Formula & System & Theory & Remark & Total net Bader charge summed over the adsorbate atoms [e] & Adsorption-induced work function change [eV] & Wavenumber of the stiffest harmonic adsorbate mode [1/cm] \\
\hline
SiHI2 adsorbed on Si-terminated PtSi(011) (axes b < a < c) precovered with 15.8 Si per nm² & 1.58 nm² cell & rev-vdW-DF2 & the surface itself rearranges; the search may have missed a lower arrangement of the layer & -0.19 & 0.14 & 2139 \\